Simulation summary

MgSe4Zn3 (P-43m) by PET-OMAD-S (machine-learned potential) → polycrystalline transverse sound velocity 2.217 km s⁻¹, Debye temperature ΘD from the average sound velocity 258.8 K
NTiZr(100) surface (Cmmm), 10.4 Å thin film by r²SCAN+SOC → density of electronic states g(E) within roughly 0.2 eV on either side of the Fermi level 0.575 states/eV per atom
GeO8Si2Sn (Cmmm), neutral Si vacancy, supercell size: 24 atoms by DFT-PBE → mean outward displacement of first-shell atoms from the defect site 0.171 angstrom, maximum host-atom displacement 0.308 angstrom
BGaP2 (R3m) by DFT (LDA) (remark: doubtful: it includes the strain energy of another functional's geometry) → formation enthalpy -0.13 eV atom⁻¹
Ge4S2SeTe (Pc) by revPBE → electron effective mass m* 0.31 m_0
ilmenite-type ZnSnO3 (R-3), (10-11) surface, 8.8 Å film by MACE-MPA-0+D3(BJ) (machine-learned potential) → surface energy per unit area 1.89 J m-2
rhombohedral Sb (R-3m), As substitutional, substitution level 1/32 by PET-MAD-S 1.6 (machine-learned potential) → substitution energy 0.11 eV
beta-Si2Sr(110) surface (I4_1/amd), 14.0 Å thin film by PBEsol+D3(BJ) (remark: doubtful: it includes the strain energy of another functional's geometry) → surface energy per unit area 1.13 J m-2
zincblende GaSb(110) surface, 13.0 Å thin film by DFT (r2SCAN) → CBM depth below vacuum 4.04 eV [measured: electron affinity = 4.06 eV (single crystal, (110) face, photoelectric threshold minus gap)]
Hf2S (Cmcm), Cl-on-S substitution, biaxial ε∥ = -0.75% on (11-20), doping level 1/8 by PET-OMat-S (machine-learned potential) → substitution energy 1.54 eV
CrSi2 (I4/mmm), (110) surface, 13.1 Å film by DFT-PBE (remark: doubtful) → surface energy per unit area 2.00 J m-2
zinc-blende SiGe (F-43m) by HSE06@PBE → calculated widest band gap in the vicinity of the Fermi level 1.108 eV, calculated energy gap between occupied and unoccupied states 1.108 eV [measured: Si0.5Ge0.5 (alloy, amorphous): optical gap = 1.43 eV (film, hydrogenated a-Si,Ge:H, about 50 at.% Ge, magnetron sputtered, Tauc plot)]
LaTe6Y, neutral Te vacancy (next to 2 La and 4 Te) in a sheet, 32-atom supercell, referenced to the pure elements by DFT-PBEsol (remark: doubtful) → E_form 0.90 eV
C2GeSi (P3m1), neutral C vacancy (next to 4 Ge), (0001)-oriented, in-plane biaxial strain of -1%, supercell size 32 atoms by hybrid DFT (HSE06) (remark: doubtful) → total spin moment per cell 0.500 μ_B, highest spin moment of any atom 0.146 μ_B
In4P3Sb (I-42m) by DFT-PBEsol → elastic stiffness constant C44 37.76 GPa, Poisson's ratio (Hill) 0.292, empirically estimated Vickers hardness 4.317 GPa, isotropic aggregate VP 4.370 km s⁻¹, polycrystalline transverse sound velocity 2.369 km s⁻¹, Debye temperature ΘD from the average sound velocity 260.9 K
Cl2CrH12IN4 (C2/m), neutral I-on-Cl antisite defect, 40-atom supercell, referenced to the pure elements by DFT-PBEsol → E_form 1.08 eV